At the PBEsol level, rutile TiO2 with 1 B for Ti and 1 F for O in 8 formula units (lowest arrangement found, stress-free, space group P1, the ideal rutile cell's axes a ≤ b) (remark: the same calculation in PBEsol on the r2SCAN+rVV10 structure missed its lab check) shows an a-axis high-frequency permittivity ε_∞ of 6.11, an ε^∞_bb of 6.05 and a high-frequency dielectric constant along c of 7.23.
According to LDA, perovskite SrTiO₃ with 1 Ti replaced by Mg and 2 Sr by La in a supercell of 8 formula units (minimum-energy configuration among those sampled, fully optimized, P1 symmetry, a ≤ b ≤ c in pseudocubic notation) (remark: the same calculation in PBEsol on the r2SCAN+rVV10 structure missed its lab check) has an a-axis high-frequency permittivity ε_∞ of 5.93, an ε^∞_bb of 5.89 and a high-frequency dielectric constant along c of 5.97.
According to LDA, perovskite-type SrZrO₃ ((111) film at 0% biaxial strain, space group Pnma, pseudocubic axes a ≤ b ≤ c) (remark: the same calculation in PBEsol on the r2SCAN+rVV10 structure missed its lab check) has an a-axis high-frequency permittivity ε_∞ of 4.64, an ε^∞_bb of 4.67 and a high-frequency dielectric constant along c of 4.67.
At the PBEsol level, perovskite SrTiO3 with 1 La for Sr and 1 N for O in 4 formula units (lowest arrangement found, stress-free, space group P1, pseudocubic axes a ≤ b ≤ c) (remark: the same calculation in PBEsol on the r2SCAN+rVV10 structure missed its lab check) shows an a-axis high-frequency permittivity ε_∞ of 6.50, an ε^∞_bb of 6.46 and a high-frequency dielectric constant along c of 7.42.
At the PBEsol level, perovskite CaTiO₃ with 3 Ca replaced by Y and 3 Ti by Al in a supercell of 8 formula units (single quasirandom supercell with P1 symmetry at zero stress, pseudocubic axes a, b, c from shortest to longest) (remark: the same calculation in PBEsol on the r2SCAN+rVV10 structure missed its lab check) shows an a-axis high-frequency permittivity ε_∞ of 5.31, an ε^∞_bb of 5.37 and a high-frequency dielectric constant along c of 5.25.
At the PBEsol level, SrTiO₃ (perovskite, 4 f.u. cell, 1 Zr in place of Ti) (biaxially strained (001) film, ε = +3%, space group P1, pseudo-cubic frame with a ≤ b) (remark: the same calculation in PBEsol on the r2SCAN+rVV10 structure missed its lab check; for one orientation of the dopants) shows an a-axis high-frequency permittivity ε_∞ of 5.21, an ε^∞_bb of 5.21 and a high-frequency dielectric constant along c of 5.50.
According to PBEsol on r2SCAN+rVV10 geometries, perovskite-type SrHfO₃ ((111) film at 0% biaxial strain, space group Pnma, pseudocubic axes a ≤ b ≤ c) (remark: this method missed its lab check) has an a-axis high-frequency permittivity ε_∞ of 4.42, an ε^∞_bb of 4.44 and a high-frequency dielectric constant along c of 4.44.
At the PBEsol level, a (001) superlattice of anatase TiO2 and GeO2 (3 and 1 cation planes in turn, stress-free, space group P-4m2, the ideal anatase cell's axes a ≤ b) (remark: the same calculation in PBEsol on the r2SCAN+rVV10 structure missed its lab check) shows an a-axis high-frequency permittivity ε_∞ of 6.08, an ε^∞_bb of 6.08 and a high-frequency dielectric constant along c of 5.80.
According to LDA, perovskite CaTiO₃ with 1 Ca replaced by La and 1 Ti by Ga in a supercell of 8 formula units (single quasirandom supercell with P1 symmetry at zero stress, pseudocubic axes a, b, c from shortest to longest) (remark: the same calculation in PBEsol on the r2SCAN+rVV10 structure missed its lab check) has an a-axis high-frequency permittivity ε_∞ of 5.98, an ε^∞_bb of 6.02 and a high-frequency dielectric constant along c of 5.97.
According to PBEsol on r2SCAN+rVV10 geometries, anatase-phase TiO₂ with 1 Ti replaced by Lu and 1 O replaced by F in a cell of 8 formula units (lowest arrangement found, stress-free, space group Cmm2, the ideal anatase cell's axes a ≤ b) (remark: this method missed its lab check) has an a-axis high-frequency permittivity ε_∞ of 5.79, an ε^∞_bb of 6.23 and a high-frequency dielectric constant along c of 5.65.
At the PBEsol on r2SCAN+rVV10 geometries level, Lu/Ta co-substituted anatase TiO₂ with 1 Lu and 1 Ta on the Ti sublattice per 8 f.u. (lowest-energy configuration found, zero stress, space group P2, axes of the ideal anatase cell with a ≤ b) (remark: this method missed its lab check; its symmetry isn't settled) shows an a-axis high-frequency permittivity ε_∞ of 6.13, an ε^∞_bb of 6.13 and a high-frequency dielectric constant along c of 5.56.
At the LDA level, anatase-phase TiO₂ ((001) film clamped to the lattice of LaNiO3, space group I41/amd, the ideal anatase cell's axes a ≤ b) (remark: the same calculation in PBEsol on the r2SCAN+rVV10 structure missed its lab check) shows an a-axis high-frequency permittivity ε_∞ of 6.91, an ε^∞_bb of 6.91 and a high-frequency dielectric constant along c of 6.32.
According to PBEsol on r2SCAN+rVV10 geometries, rutile-structured TiO₂ with 2 yttrium substituted for titanium and 1 missing oxygen atom per 8 formula units (lowest-energy config. found, film: (110), biaxial strain: -2%, SG P1, axes: ideal rutile with a ≤ b) (remark: this method missed its lab check; for one orientation of the dopants) has an a-axis high-frequency permittivity ε_∞ of 5.21, an ε^∞_bb of 5.22 and a high-frequency dielectric constant along c of 5.79.
According to PBEsol, anatase-phase TiO₂ with 1 Ti replaced by W and 2 O replaced by N in a cell of 8 formula units (lowest-energy configuration found, zero stress, space group Cm, ideal anatase axes with a ≤ b) (remark: the same calculation in PBEsol on the r2SCAN+rVV10 structure missed its lab check) has an a-axis high-frequency permittivity ε_∞ of 7.05, an ε^∞_bb of 7.60 and a high-frequency dielectric constant along c of 6.65.
At the LDA level, SrTiO₃ (perovskite, 4 f.u. cell, 3 Ba in place of Sr) (lowest arrangement found, (001) film at -3% biaxial strain, space group P4mm, pseudocubic axes a ≤ b) (remark: the same calculation in PBEsol on the r2SCAN+rVV10 structure missed its lab check; for one orientation of the dopants) shows an a-axis high-frequency permittivity ε_∞ of 6.30, an ε^∞_bb of 6.30 and a high-frequency dielectric constant along c of 5.41.
At the PBEsol on r2SCAN+rVV10 geometries level, a (001) superlattice of anatase TiO2 and SnO2 (3 and 1 cation planes in turn, stress-free, space group P-4m2, the ideal anatase cell's axes a ≤ b) (remark: this method missed its lab check) shows an a-axis high-frequency permittivity ε_∞ of 6.11, an ε^∞_bb of 6.11 and a high-frequency dielectric constant along c of 5.62.
According to PBEsol on r2SCAN+rVV10 geometries, rutile TiO2 with 2 Al for Ti and 1 O vacancy in 16 formula units (lowest arrangement found, (100) film at -2% biaxial strain, space group Cm, the ideal rutile cell's axes) (remark: this method missed its lab check; the rutile cell can't hold a distortion that may lower it) has an a-axis high-frequency permittivity ε_∞ of 6.28, an ε^∞_bb of 6.03 and a high-frequency dielectric constant along c of 7.62.
At the PBEsol level, rutile TiO₂ with 1 Ti replaced by Al and 1 interstitial lithium in a supercell of 16 formula units (lowest-energy configuration found, relaxed to zero stress, space group Cm, parent rutile axes with a ≤ b) (remark: the same calculation in PBEsol on the r2SCAN+rVV10 structure missed its lab check; the rutile cell can't hold a distortion that may lower it) shows an a-axis high-frequency permittivity ε_∞ of 6.51, an ε^∞_bb of 6.51 and a high-frequency dielectric constant along c of 7.95.
At the PBEsol level, rutile-structured TiO₂ with 1 calcium substituted for titanium and 1 missing oxygen atom per 8 formula units (lowest-energy configuration found, relaxed to zero stress, space group Cm, parent rutile axes with a ≤ b) (remark: the same calculation in PBEsol on the r2SCAN+rVV10 structure missed its lab check) shows an a-axis high-frequency permittivity ε_∞ of 5.39, an ε^∞_bb of 5.39 and a high-frequency dielectric constant along c of 6.02.
According to r2SCAN+rVV10, a MgO/BeO superlattice (rock salt, (110) orientation) (3 and 1 cation planes in turn, stress-free, space group Pm, pseudocubic axes a ≤ b) (remark: not checked against measurements; from finite fields, so perhaps 2-3% low) has an a-axis high-frequency permittivity ε_∞ of 2.91, an ε^∞_bb of 2.91 and a high-frequency dielectric constant along c of 2.93.
At the PBEsol on r2SCAN+rVV10 geometries level, rutile TiO2 with 2 Al for Ti and 2 interstitial H in 8 formula units (lowest arrangement found, stress-free, space group P1, the ideal rutile cell's axes a ≤ b) (remark: this method missed its lab check) shows an a-axis high-frequency permittivity ε_∞ of 5.60, an ε^∞_bb of 5.70 and a high-frequency dielectric constant along c of 6.68.
At the LDA level, TiO₂ in the rutile structure ((110) film strained 25% of the way to the lattice of SnO2, space group Ima2, the ideal rutile cell's axes a ≤ b) (remark: the same calculation in PBEsol on the r2SCAN+rVV10 structure missed its lab check; its symmetry isn't settled) shows an a-axis high-frequency permittivity ε_∞ of 7.36, an ε^∞_bb of 7.36 and a high-frequency dielectric constant along c of 8.71.
At the LDA level, perovskite-type BaTiO₃ (P4mm phase in a (001) film epitaxially constrained to the SrVO₃ lattice, pseudocubic setting with a ≤ b) (remark: the same calculation in PBEsol on the r2SCAN+rVV10 structure missed its lab check) shows an a-axis high-frequency permittivity ε_∞ of 6.15, an ε^∞_bb of 6.15 and a high-frequency dielectric constant along c of 5.15.
According to PBEsol on r2SCAN+rVV10 geometries, TiO₂ in the rutile structure with Ti partially replaced by Ga and Mo (2 and 1, respectively, in 8 formula units) (zero-stress geometry, most favorable configuration found, SG Imm2, directions from the ideal rutile cell, a ≤ b) (remark: this method missed its lab check) has an a-axis high-frequency permittivity ε_∞ of 6.38, an ε^∞_bb of 6.38 and a high-frequency dielectric constant along c of 7.19.
According to PBEsol, perovskite-type NdScO₃ (stress-free Pnma crystal, a ≤ b ≤ c along the pseudocubic cell edges) (remark: the same calculation in PBEsol on the r2SCAN+rVV10 structure missed its lab check) has an a-axis high-frequency permittivity ε_∞ of 4.79, an ε^∞_bb of 5.04 and a high-frequency dielectric constant along c of 5.04.
At the PBEsol on r2SCAN+rVV10 geometries level, rutile-structured TiO₂ with 2 aluminum substituted for titanium and 1 missing oxygen atom per 8 formula units (single SQS, zero stress, space group Cm, ideal rutile axes with a ≤ b) (remark: this method missed its lab check) shows an a-axis high-frequency permittivity ε_∞ of 5.76, an ε^∞_bb of 5.76 and a high-frequency dielectric constant along c of 6.33.
According to PBEsol on r2SCAN+rVV10 geometries, TiO₂ in the rutile structure ((111) film of C2/m symmetry, in-plane lattice interpolated 25% of the way from unstrained to RhO₂, rutile prototype axes a ≤ b) (remark: this method missed its lab check; its symmetry isn't settled) has an a-axis high-frequency permittivity ε_∞ of 7.42, an ε^∞_bb of 7.42 and a high-frequency dielectric constant along c of 8.82.
At the PBEsol level, rutile TiO2 with 2 Zn for Ti and 4 Ta for Ti in 12 formula units (lowest arrangement found, stress-free, space group Cmm2, the ideal rutile cell's axes a ≤ b) (remark: the same calculation in PBEsol on the r2SCAN+rVV10 structure missed its lab check) shows an a-axis high-frequency permittivity ε_∞ of 6.34, an ε^∞_bb of 6.34 and a high-frequency dielectric constant along c of 6.66.
According to PBEsol, BaTiO₃ (perovskite, 8 f.u. cell, 6 Sn in place of Ti) (single SQS cell, stress σ = 0, SG P4mm, pseudocubic setting with a ≤ b ≤ c) (remark: the same calculation in PBEsol on the r2SCAN+rVV10 structure missed its lab check) has an a-axis high-frequency permittivity ε_∞ of 5.04, an ε^∞_bb of 5.04 and a high-frequency dielectric constant along c of 4.89.
At the LDA level, a (001) superlattice of rutile TiO2 and HfO2 (2 and 1 cation planes in turn, stress-free, space group P42/mnm, the ideal rutile cell's axes a ≤ b) (remark: the same calculation in PBEsol on the r2SCAN+rVV10 structure missed its lab check; the rutile cell can't hold a distortion that may lower it; functionals give different space groups) shows an a-axis high-frequency permittivity ε_∞ of 6.44, an ε^∞_bb of 6.44 and a high-frequency dielectric constant along c of 7.33.
According to PBEsol, Si-substituted rutile TiO₂ (1 Si_Ti per 8-f.u. cell) ((101) layer strained to match RuO₂ in plane, space group P-1, indexed on the ideal rutile cell) (remark: the same calculation in PBEsol on the r2SCAN+rVV10 structure missed its lab check) has an a-axis high-frequency permittivity ε_∞ of 6.77, an ε^∞_bb of 6.60 and a high-frequency dielectric constant along c of 8.00.
According to PBEsol, anatase-phase TiO₂ in which germanium replaces 2 of the titanium atoms in 8 formula units (space group C2/m, single quasi-random configuration, relaxed stress-free cell, referred to ideal anatase axes with a ≤ b) (remark: the same calculation in PBEsol on the r2SCAN+rVV10 structure missed its lab check) has an a-axis high-frequency permittivity ε_∞ of 6.05, an ε^∞_bb of 6.02 and a high-frequency dielectric constant along c of 5.81.